{"formula": "lanthanum lutetium sulfide (LaLuS3)", "sg": "#62", "xc": "r²SCAN", "ρ [g/cm3]": 5.57, "signed distance to the hull of all other phases (positive above) [meV per atom]": -5, "atomisation energy per atom [eV atom⁻¹]": 5.85}
{"formula": "intermetallic KIn2Sn3", "sg": "#164", "xc": "r²SCAN+rVV10", "ρ [g/cm3]": 5.81, "signed distance to the hull of all other phases (positive above) [meV per atom]": 128, "atomisation energy per atom [eV atom⁻¹]": 2.85, "Fermi-level density of states [per eV per atom]": 0.44}
{"formula": "scandium selenide (Sc5Se4)", "sg": "#87", "xc": "r²SCAN", "ρ [g/cm3]": 4.29, "signed distance to the hull of all other phases (positive above) [meV per atom]": 121, "atomisation energy per atom [eV atom⁻¹]": 4.87, "Fermi-level density of states [per eV per atom]": 0.67}
{"formula": "calcium yttrium oxide (Ca5YO6)", "sg": "#12", "xc": "r²SCAN", "ρ [g/cm3]": 3.88, "signed distance to the hull of all other phases (positive above) [meV per atom]": 46, "atomisation energy per atom [eV atom⁻¹]": 5.81, "Fermi-level density of states [per eV per atom]": 0.16}
{"formula": "holmium aluminum germanide (Ho2Al2Ge3)", "sg": "#12", "xc": "r²SCAN", "ρ [g/cm3]": 6.83, "signed distance to the hull of all other phases (positive above) [meV per atom]": 17, "Fermi-level density of states [per eV per atom]": 0.54}
{"formula": "CdCu2GeS2Te2", "sg": "#5", "xc": "r²SCAN", "ρ [g/cm3]": 5.48, "signed distance to the hull of all other phases (positive above) [meV per atom]": 41, "atomisation energy per atom [eV atom⁻¹]": 3.24}
{"formula": "intermetallic DyZn5", "sg": "#191", "xc": "r²SCAN", "ρ [g/cm3]": 8.23, "signed distance to the hull of all other phases (positive above) [meV per atom]": -4, "Fermi-level density of states [per eV per atom]": 0.29}
{"formula": "barium nickel oxide (Ba3NiO4)", "sg": "#161", "xc": "r²SCAN", "ρ [g/cm3]": 6.01, "signed distance to the hull of all other phases (positive above) [meV per atom]": 36, "atomisation energy per atom [eV atom⁻¹]": 5.12}
{"formula": "CaPt4In6", "sg": "I-42m", "xc": "r²SCAN", "ρ [g/cm3]": 10.26, "signed distance to the hull of all other phases (positive above) [meV per atom]": 26, "atomisation energy per atom [eV atom⁻¹]": 4.24, "Fermi-level density of states [per eV per atom]": 0.45}
{"formula": "copper indium gallium oxide (Cu2InGaO4)", "sg": "#164", "xc": "r²SCAN", "ρ [g/cm3]": 6.34, "signed distance to the hull of all other phases (positive above) [meV per atom]": 64, "atomisation energy per atom [eV atom⁻¹]": 4.39}
{"formula": "sodium copper oxide (Na8Cu5O10)", "sg": "#8", "xc": "r²SCAN", "ρ [g/cm3]": 3.67, "signed distance to the hull of all other phases (positive above) [meV per atom]": -1, "atomisation energy per atom [eV atom⁻¹]": 3.68}
{"formula": "zinc-blende SZn", "sg": "#216", "xc": "r²SCAN", "ρ [g/cm3]": 4.13, "signed distance to the hull of all other phases (positive above) [meV per atom]": -599, "atomisation energy per atom [eV atom⁻¹]": 3.19, "expt.": "density = 4.09 g/cm³ (α, cubic, 293 K), cohesive energy = 3.17 eV per atom (β, 298 K)"}
{"formula": "calcium hafnium oxide (Ca2HfO4)", "sg": "#55", "xc": "r²SCAN", "ρ [g/cm3]": 5.84, "signed distance to the hull of all other phases (positive above) [meV per atom]": 3, "atomisation energy per atom [eV atom⁻¹]": 6.65}
{"formula": "lanthanum hafnium oxide (La3HfO)", "sg": "#221", "xc": "r²SCAN+rVV10", "ρ [g/cm3]": 7.85, "signed distance to the hull of all other phases (positive above) [meV per atom]": 133, "atomisation energy per atom [eV atom⁻¹]": 5.56, "Fermi-level density of states [per eV per atom]": 0.87}
{"formula": "PbPo", "sg": "Fm-3m", "xc": "r²SCAN", "ρ [g/cm3]": 9.33, "signed distance to the hull of all other phases (positive above) [meV per atom]": -159, "atomisation energy per atom [eV atom⁻¹]": 2.85, "expt.": "density = 9.6 g/cm³ (halite)"}
{"formula": "strontium nickel molybdenum oxide (Sr2NiMoO6)", "sg": "#87", "xc": "r²SCAN", "ρ [g/cm3]": 5.84, "signed distance to the hull of all other phases (positive above) [meV per atom]": -27}
{"formula": "BaGeO6Te", "sg": "#149", "xc": "r²SCAN", "ρ [g/cm3]": 5.45, "signed distance to the hull of all other phases (positive above) [meV per atom]": -58, "atomisation energy per atom [eV atom⁻¹]": 4.75}
{"formula": "AsHS2", "sg": "#33", "xc": "PBEsol", "ρ [g/cm3]": 3.17, "signed distance to the hull of all other phases (positive above) [meV per atom]": -12}
{"formula": "tantalum iron boride (TaFeB)", "sg": "#189", "xc": "r²SCAN", "ρ [g/cm3]": 12.51, "signed distance to the hull of all other phases (positive above) [meV per atom]": 29, "atomisation energy per atom [eV atom⁻¹]": 6.81, "Fermi-level density of states [per eV per atom]": 0.39}
{"formula": "CaZn2As2", "sg": "P-3m1", "xc": "r²SCAN+rVV10", "ρ [g/cm3]": 5.19, "signed distance to the hull of all other phases (positive above) [meV per atom]": -95, "atomisation energy per atom [eV atom⁻¹]": 3.14, "expt.": "density = 5.06 g/cm³ (CaAl2Si2 type, X-ray density, X-ray diffraction)"}
{"formula": "sodium neodymium bromide (NaNdBr4)", "sg": "#13", "xc": "r²SCAN+rVV10", "ρ [g/cm3]": 4.09, "signed distance to the hull of all other phases (positive above) [meV per atom]": 57}
{"formula": "Sc4Bi3Se", "sg": "Cmmm", "xc": "r²SCAN", "ρ [g/cm3]": 7.22, "signed distance to the hull of all other phases (positive above) [meV per atom]": 46, "atomisation energy per atom [eV atom⁻¹]": 4.23, "Fermi-level density of states [per eV per atom]": 0.34}
{"formula": "cesium samarium cadmium telluride (CsSmCdTe3)", "sg": "#63", "xc": "HSEsol", "ρ [g/cm3]": 5.75, "signed distance to the hull of all other phases (positive above) [meV per atom]": -16, "expt.": "density = 5.689 g/cm³ (orthorhombic, calculated from X-ray cell)"}
{"formula": "intermetallic Nb2Mo", "sg": "#139", "xc": "r²SCAN+rVV10", "ρ [g/cm3]": 9.18, "signed distance to the hull of all other phases (positive above) [meV per atom]": -2, "atomisation energy per atom [eV atom⁻¹]": 6.62, "Fermi-level density of states [per eV per atom]": 0.84}